[r2SCAN+rVV10] Cd(0001) on YOF(0001) (rhombohedral oxyfluoride structure) (remark: this method failed a lab check: a work of adhesion's change between two substrates): interface separation energy = 0.37 J/m^2, metal–substrate work of adhesion Wa (not exceeding 2σ_metal) = 0.37 J/m^2, Young contact angle θY = 101 °
[dielectric-dependent PBE0] a-Si₀.₈P₀.₂O₂.₁ deposited on 4H-SiC (remark: a learned potential made the glass): calculated band gap of the dielectric = 9.228 eV
[r2SCAN with hybrid band edges] a-Al₀.₆Sr₀.₄O₁.₃ deposited on Ge (remark: a learned potential made the glass; this method failed its lab check): electron barrier height = 2.557 eV, hole barrier height = 2.981 eV
[r2SCAN with HSE06 band edges] AlGaAs₂(110)–Nb₃Sn interface (remark: this method failed its lab check): electron barrier height = 0.85 eV, hole barrier height = 0.89 eV
[r2SCAN+rVV10 with HSE06 band edges] Fm-3m Ni(111) contact to P4₂/mnm CoF₂(110) (remark: this method failed a lab check: a barrier's change between two metals on one substrate): electron barrier height = 2.70 eV, hole barrier height = 2.27 eV
[r²SCAN] a-Hf₀.₆Ti₀.₄O₁.₄₅N₀.₃₆ deposited on GaN (remark: a learned potential made the glass): volumetric mass density of the gate dielectric = 7.162 g cm⁻³, insulator's high-frequency relative permittivity ε∞ = 5.136
[r2SCAN with hybrid band edges] a-Dy₀.₈Al₀.₂O₁.₅ deposited on GaN (remark: a learned potential made the glass; this method failed a lab check: barrier for electrons; 4f levels left out): electron barrier height = 1.251 eV
[r2SCAN+rVV10] film of I4/mmm Ba₂ZrO₄(110) on Pbca HfO₂(010): work of separation per unit area = 2.09 J/m^2, shortest interfacial contact distance = 2.00 angstrom, interface dipole barrier = -1.59 eV
[r2SCAN+rVV10 with HSE06 band edges] P6₃/mmc PtSn(10-10) contact to Cmc2₁ ZrGeTe₄(010) (remark: this method failed a lab check: a barrier's change between two metals on one substrate): electron barrier height = 0.35 eV, hole barrier height = 0.29 eV
[r2SCAN+rVV10 with HSE06 band edges] P2₁/m HfS₃(001)/R-3 CaMgC₂O₆(21-34): hole barrier from HfS₃ into CaMgC₂O₆ = 1.41 eV, electron barrier from CaMgC₂O₆ into HfS₃ = -3.85 eV
[r2SCAN+rVV10] film of Pnma Sb₂Se₃(100) on F-43m SiGe(110): work of separation per unit area = 0.96 J/m^2, shortest interfacial contact distance = 2.32 angstrom, interface dipole barrier = -0.54 eV
[r2SCAN+rVV10] film of Fd-3m La₂Hf₂O₇(110) on Fm-3m Al(110) (remark: an idealized interface; this method failed its lab check): reciprocal of the relaxed-ion interface capacitance per unit area = 2.5 m²/F, interface contribution to EOT (relaxed ions) = 0.9 angstrom
[r2SCAN+rVV10] film of Pnma GeS(001) on P-3m1 ThCu₂P₂(0001): work of separation per unit area = 0.50 J/m^2, shortest interfacial contact distance = 2.37 angstrom, interface dipole barrier = -0.50 eV
[r2SCAN+rVV10] two-layer ZnAs₂O₄: separation energy per unit area = 0.356 J/m^2, shear stiffness = 24.1 GPa/nm, interlayer gap measured between outermost atom centers = 2.928 angstrom
[r2SCAN+rVV10] K(110) on HfO2(210) (polar orthorhombic hafnia structure): interlayer distance at the interface = 1.65 angstrom
[r²SCAN] crystalline Zr₃W electrode on a-Al₂O₃ (remark: a learned potential made the glass; this method failed its lab check): effective work function = 3.799 eV